Task: estimate the optB88-vdW//rev-vdW-DF2 result for the overall reaction Mo(CH2CHCH2)4(g) + 2 CH3OH(g) → Mo(s) + 4 CH3CHCH2(g) + 2 HCHO(g) (remark: this method missed its lab check, putting depositions too far uphill).
Answer: ΔE_elec of reaction 0.19 eV, ΔrG at 200 °C, pi = 1 bar for every gas -2.98 eV, ΔrG at 300 °C, pi = 1 bar for every gas -3.58 eV and ΔrG at 400 °C, pi = 1 bar for every gas -4.16 eV

Q: What does optB88-vdW//rev-vdW-DF2 give for the reaction Ru(acac)3(g) + 9 H2O(g) → Ru(s) + 15 CO(g) + 39/2 H2(g) (acac: acetylacetonate) (remark: this method missed its lab check, putting depositions too far uphill)?
A: The ΔE_elec of reaction is 23.06 eV, the ΔrG at 200 °C, pi = 1 bar for every gas is 2.51 eV, the ΔrG at 300 °C, pi = 1 bar for every gas is -0.82 eV and the ΔrG at 400 °C, pi = 1 bar for every gas is -4.17 eV.